Computed values

Formula	Space group	Case	Theory	Remark	Total spin moment per cell [μB]	Maximum atom-resolved spin moment [μB]
Cd3HgSe4	Pm	P dopant on a Se site (P_Se) (site 3 of 4), with 6.25% phosphorus	HLE17	doubtful	0.234	0.053
zinc blende AlN	-	Mn dopant on an Al site (Mn_Al), substitution level 1/27	HSE06 hybrid DFT	-	4	3.728
CaMnGe2O7	C2	neutral Mn on the Ge site (Mn_Ge), 33-atom supercell	TASK	-	12	3.191
Mg2CdZnO4	P-4m2	Ag dopant on a Zn site (Ag_Zn), substitution level 1/8	r2SCAN+D3(BJ)	-	1	0.354
YAlO3	Pnma	Sn substituting for Al, 1 in 8	r2SCAN+D3(BJ)-ATM	-	1	0.241
BaO2	Cmce	neutral Ba vacancy (V_Ba) (site 2 of 2), 24-atom supercell	r2SCAN+D3(BJ)-ATM	-	2	0.212
layered LiNbO2	-	Ca dopant on a Nb site (Ca_Nb), substitution level 1/8	r2SCAN-L	doubtful: the moment doesn't fit the electron count, so bands are partly filled on this k-mesh	2.894	0.566
CoI2O6	P21	P dopant on an O site (P_O) (site 1 of 6), substitution level 1/24	r2SCAN+rVV10	-	11	2.627
GaSe	P-6m2	Rh dopant on a Ga site (Rh_Ga) (site 1 of 2), substitution level 1/16	r2SCAN+D3(BJ)	doubtful	0.222	0.150
ramsdellite TiO2	Pnma	W substituting for Ti, 1 in 8	DFT (PBEsol)	doubtful: the moment doesn't fit the electron count, so bands are partly filled on this k-mesh	1.589	0.351
Y2H2ClI3	P3m1	Se dopant on a Cl site (Se_Cl), substitution level 1/4	SCAN+rVV10	-	0.966	0.347
Ti3Pt2NiSi3	Imm2	neutral Ti on the Pt site (Ti_Pt), 36-atom supercell	r2SCAN meta-GGA	-	4	1.235
MnBi2S4	P-1	Fe dopant on a Mn site (Fe_Mn) (site 2 of 2), substitution level 1/4	DFT (PBEsol)	not the ground state; doubtful: it relaxed to a cell whose proportions differ from the given one's by over 8%	19	4.194
Ba3SrNb2O9	P-3m1	Zr dopant on a Nb site (Zr_Nb), substitution level 1/4	r2SCAN+D3(BJ)-ATM	-	1	0.296
cubic InN	-	Br dopant on a N site (Br_N), substitution level 1/16	optB88-vdW	doubtful	0.116	0.004
CsLiCd3O4	Cm	neutral Cd vacancy (site 1 of 3), 27-atom cell	r2SCAN meta-GGA	-	2	0.798